Simulation summary

Formula & Space group & Theory & ΔHf [eV atom⁻¹] \\
\hline
Hf5CuSn3 & P63/mcm & GGA-PBEsol & -0.46 \\